Computed values

bare α-Al2O3(0001), Cl atom (bonded to W; Cl-W 2.29 Å) of intact adsorbed WOCl4, coverage 0.73 per nm² / HSE06 ΔSCF on r2SCAN+rVV10 geometries (remark: its lab check passed, but had no case like this; partly dissociated, with a bond stretched by over 18%; at best metastable, as a reacted form is lower; a bond of the surface opens; less sure, as electrons probably drifted into a level that the hole pulls down) / core-level Cl 2p3/2 binding energy (from the vacuum level of the adsorbate-free surface, calibrated to one measured line) 204.58 eV
Si(100)-(2×1), with one Cl on each dimer atom, surface Cl atom (bonded to Zn of the adsorbate; 2.7 Å above the adsorbate-free surface's top heavy atom) beside reacted ZnMe2 (split into CH3ClZn (with Cl from the slab, with no bond to the surface) and CH3 (on Si)), coverage 0.85 per nm² / HSE06 ΔSCF on r2SCAN+rVV10 geometries (remark: its lab check passed, but had no case like this; other products may be lower) / core-level Cl 2p3/2 binding energy (from the vacuum level of the adsorbate-free surface, calibrated to one measured line) 204.14 eV
O-covered Ir(111) (0.25 ML, fcc sites, 2×2), Cl atom (bonded to Ge, and to Ir of the surface) of intact adsorbed GeCl4, adsorbed at a surface density of 0.98 × 10¹⁴ per cm² / r2SCAN ΔSCF on r2SCAN+rVV10 geometries (remark: its lab check passed, but had no case like this; at best metastable, as a reacted form is lower) / core-level Cl 2p3/2 binding energy (from the Fermi level, calibrated to one measured line) 198.26 eV
a-Si₃N₄ with 4.3 F/nm² and 4.3 NH/nm², Cl atom (bonded to Hf; one of 4 alike) of intact adsorbed HfCl4, adsorbed at a surface density of 0.86 × 10¹⁴ per cm² / PBEsol ΔSCF on r2SCAN+rVV10 geometries (remark: its lab check passed, but had no case like this; one small patch, and a learned potential made the glass; the surface is metastable, as it has a lower form) / core-level Cl 2p3/2 binding energy (from the vacuum level of the adsorbate-free surface, calibrated to one measured line) 203.92 eV
hydroxylated wz-ZnO(0001) (5.6 μ-OH nm⁻²), Cl atom (bonded to 2 Zn of the surface) of reacted Cl2 (split into Cl (on Zn) and Cl (on O and Zn)), adsorbed at a surface density of 0.92 × 10¹⁴ per cm² / PBEsol ΔSCF on r2SCAN+rVV10 geometries (remark: its lab check passed, but had no case like this; the slab has an unscreened polarization field; the slab's own field lowers the top's lines by roughly 0.2 eV against the substrate's; other products may be lower) / core-level Cl 2p3/2 binding energy (from the vacuum level of the adsorbate-free surface, calibrated to one measured line) 201.54 eV
clean anatase TiO₂(101), Cl atom (in Cl3Si; bonded to Si) of reacted SiCl4 (split into Cl3Si (on O and Ti) and Cl (on Ti)), adsorbed at a surface density of 0.86 × 10¹⁴ per cm² / HSE06 ΔSCF on r2SCAN+rVV10 geometries (remark: its lab check passed, but had no case like this; other products may be lower) / core-level Cl 2p3/2 binding energy (from the vacuum level of the adsorbate-free surface, calibrated to one measured line) 205.56 eV
Si0.5Ge0.5(100)-(2×1), with one Cl on each dimer atom, surface Cl atom (bonded to Ge, and to Mg of the adsorbate; 0.2 Å below the adsorbate-free surface's top heavy atom) beside reacted MgCp2 (turned into C10H10ClMg (with Cl from the slab, on Cl and Si)), coverage 0.82 per nm² / r2SCAN ΔSCF on r2SCAN+rVV10 geometries (remark: its lab check passed, but had no case like this; one random arrangement of the alloy; other products may be lower) / core-level Cl 2p3/2 binding energy (from the vacuum level of the adsorbate-free surface, calibrated to one measured line) 204.70 eV
adsorbate-free Cu (111) facet, Cl atom (bonded to Al, and to Cu of the surface; Cl-Al 2.20 Å, Cl-surface Cu 2.60 Å) of intact adsorbed Al2Cl6, adsorbed at a surface density of 1.14 × 10¹⁴ per cm² / PBEsol ΔSCF on r2SCAN+rVV10 geometries (remark: its lab check passed, but had no case like this; partly dissociated, with a bond stretched by over 18%; at best metastable, as a reacted form is lower) / core-level Cl 2p3/2 binding energy (from the Fermi level, calibrated to one measured line) 198.53 eV
distorted, bare (100) slab of cubic TaN, Cl atom (bonded to Ta of the surface) of the adsorbed product of the step MoO2Cl2 → MoO2Cl* + Cl*, adsorbed at a surface density of 0.65 × 10¹⁴ per cm² / PBEsol ΔSCF on r2SCAN+rVV10 geometries (remark: its lab check passed, but had no case like this; the thin slab distorts; the surface is metastable, as it has a lower form; the program warned about the relaxation's electronic state; the slab is probably too thin, so it may be 0.4 eV off; the product may have lower forms) / core-level Cl 2p3/2 binding energy (from the Fermi level, calibrated to one measured line) 198.24 eV
zinc-blende ZnS(110) with one H₂S per outermost Zn, two thirds intact and one third as SH + H, Cl atom (in Cl5Si2; bonded to Si; accepting an H bond from S; one of 5 alike) of the adsorbed product of the step S-H* + Si2Cl6 → S-Si(SiCl3)Cl2* + HCl (SiCl3 = trichlorosilyl), adsorbed at a surface density of 0.82 × 10¹⁴ per cm² / HSE06 ΔSCF on r2SCAN+rVV10 geometries (remark: its lab check passed, but had no case like this; the surface is metastable, as it has a lower form; the product may have lower forms) / core-level Cl 2p3/2 binding energy (from the vacuum level of the adsorbate-free surface, calibrated to one measured line) 204.79 eV
adsorbate-free Ta (110) facet, Cl atom (in Cl3Hf; bonded to Hf, and to 3 Ta of the surface; one of 2 alike) of the adsorbed product of the step HfCl4 → HfCl3* + Cl*, adsorbed at a surface density of 0.81 × 10¹⁴ per cm² / PBEsol ΔSCF on r2SCAN+rVV10 geometries (remark: its lab check passed, but had no case like this; the product may have lower forms) / core-level Cl 2p3/2 binding energy (from the Fermi level, calibrated to one measured line) 200.28 eV
amorphous HfO₂ with 6.7 F atoms/nm², Cl atom (in ClF; bonded to F) of reacted ClF3 (split into ClF2 (on Hf) and F (on Hf)), adsorbed at a surface density of 0.84 × 10¹⁴ per cm² / HSE06 ΔSCF on r2SCAN+rVV10 geometries (remark: its lab check passed, but had no case like this; one small patch, and a learned potential made the glass; the surface is metastable, as it has a lower form; other products may be lower; less sure, as electrons probably drifted into a level that the hole pulls down) / core-level Cl 2p3/2 binding energy (from the vacuum level of the adsorbate-free surface, calibrated to one measured line) 206.60 eV
bare Rh(111), Cl atom (bonded to 3 Rh of the surface; one of 2 alike) of the adsorbed product of the step SiH2Cl* → SiH2* + Cl* (earlier: SiH2Cl2 dissociates at its bond to Cl), coverage 1.01 per nm² / PBEsol ΔSCF on r2SCAN+rVV10 geometries (remark: its lab check passed, but had no case like this; the product may have lower forms) / core-level Cl 2p3/2 binding energy (from the Fermi level, calibrated to one measured line) 198.65 eV
α-cristobalite SiO₂(101) with 4.9 Q³ silanols/nm², Cl atom (bonded to Al; accepting 2 H bonds from O) of intact adsorbed AlEt2Cl, adsorbed at a surface density of 0.61 × 10¹⁴ per cm² / r2SCAN ΔSCF on r2SCAN+rVV10 geometries (remark: its lab check passed, but had no case like this) / core-level Cl 2p3/2 binding energy (from the vacuum level of the adsorbate-free surface, calibrated to one measured line) 204.60 eV
OH-terminated m-ZrO₂(1̄11) (4.5 bridging OH nm⁻²), Cl atom (bonded to Si; accepting an H bond from O) of intact adsorbed Si(nPr)Cl3, adsorbed at a surface density of 0.75 × 10¹⁴ per cm² / HSE06 ΔSCF on r2SCAN+rVV10 geometries (remark: its lab check passed, but had no case like this; partly dissociated, with a bond stretched by over 18%; at best metastable, as a reacted form is lower; a bond of the surface opens) / core-level Cl 2p3/2 binding energy (from the vacuum level of the adsorbate-free surface, calibrated to one measured line) 203.02 eV
amorphous Si₂N₂O surface with NH₂, OH and NH densities of 1.7, 3.4 and 3.4 nm⁻², respectively, Cl atom (bonded to B; one of 3 alike) of intact adsorbed BCl3, adsorbed at a surface density of 0.85 × 10¹⁴ per cm² / r2SCAN ΔSCF on r2SCAN+rVV10 geometries (remark: its lab check passed, but had no case like this; one small patch, and a learned potential made the glass; the surface is metastable, as it has a lower form; a bond of the surface opens) / core-level Cl 2p3/2 binding energy (from the vacuum level of the adsorbate-free surface, calibrated to one measured line) 203.31 eV
Ru(0001)-(2×2) with 0.25 ML of O in hcp sites, Cl atom (in Cl3Si; bonded to Si, and to Ru of the surface; one of 4 alike) of the adsorbed product of the step Si2Cl6 → SiCl3* + SiCl3* (SiCl3 = trichlorosilyl), adsorbed at a surface density of 0.99 × 10¹⁴ per cm² / PBEsol ΔSCF on r2SCAN+rVV10 geometries (remark: its lab check passed, but had no case like this; the product may have lower forms) / core-level Cl 2p3/2 binding energy (from the Fermi level, calibrated to one measured line) 199.39 eV